PBEsol run on monoclinic Sc6AsP2Sb3 (C2/m, monoclinic), neutral antimony vacancy (site 1 of 2), cell size N_atoms = 36 finished: density of states within about 0.4 eV of the Fermi energy = 0.369 states/eV per atom
r2SCAN run on hexagonal MoAl5 (P6322, hexagonal), substitutional silver impurity at the molybdenum site, sublattice concentration 1/6 finished: density of states within about 0.4 eV of the Fermi energy = 0.264 states/eV per atom
OFR2 run on triclinic Sn6Te4S5 (P1, triclinic) finished: density of states within about 0.4 eV of the Fermi energy = 0.407 states/eV per atom
r²SCAN+SOC run on orthorhombic Y5InGa2 (Fmmm, orthorhombic), substitutional mercury impurity at the indium site, sublattice concentration 1/4 finished: density of states within about 0.4 eV of the Fermi energy = 0.836 states/eV per atom
r2SCAN run on tetragonal Ti3Pt5 (P4/mmm, tetragonal) finished: density of states within about 0.4 eV of the Fermi energy = 0.524 states/eV per atom
HSE06 run on monoclinic LuZn12 (C2/m, monoclinic) finished: density of states within about 0.4 eV of the Fermi energy = 0.192 states/eV per atom
PBEsol run on La8As5S3 (R-3m), neutral La interstitial, 32-atom cell finished: density of states within about 0.4 eV of the Fermi energy = 0.435 states/eV per atom
HSE06 run on tetragonal BaScAs (P4/nmm, tetragonal), substitutional antimony impurity at the arsenic site, sublattice concentration 1/8 finished: density of states within about 0.4 eV of the Fermi energy = 0.583 states/eV per atom
MS0 run on tetragonal Zr2InAl (I4/mmm, tetragonal), substitutional cadmium impurity at the aluminum site, sublattice concentration 1/8 finished: density of states within about 0.4 eV of the Fermi energy = 0.644 states/eV per atom
HSEsol run on tetragonal LaCu2Sb2S2O4 (I4/mmm, tetragonal) finished: density of states within about 0.4 eV of the Fermi energy = 0.223 states/eV per atom
r²SCAN+SOC run on tetragonal Sc5PtNi4 (P4/mmm, tetragonal) finished: density of states within about 0.4 eV of the Fermi energy = 0.630 states/eV per atom
PBEsol run on IrAgCu2Al4 (P3m1), neutral Ag vacancy, 32-atom cell finished: density of states within about 0.4 eV of the Fermi energy = 0.253 states/eV per atom